P-on-Mo substitution at the tetragonal-MoSi$_{2}$(110)/Ru(0001) coincidence interface, Γ = 1/1.24 atoms/nm², 7:19 interface supercell, twisted by 4.2°, Ru lattice strained 1.6% and 1.3% by RPBE (remark: the same calculation in r2SCAN missed its lab check; an idealized interface, with no sites tried inside the Ru; the conductor would break within itself first) => Rice-Wang change in the work of separation per solute atom (negative if embrittling) (solute on the Ru fracture surface) -2.70 eV
Pt at the coincidence-type interphase boundary between (111)-oriented Cu and (0001)-oriented, Ta-terminated trigonal Ta$_{2}$N, 0.72 nm² of interface per solute atom, surface cell ratio 13:9, relative rotation 13.9°, residual Ta$_{2}$N strain -1.2% / -1.2% by RPBE (remark: the same calculation in r2SCAN missed its lab check; an idealized interface, with no sites tried inside the Ta2N; the conductor would break within itself first) => Rice-Wang change in the work of separation per solute atom (negative if embrittling) (solute on the Cu fracture surface) 0.25 eV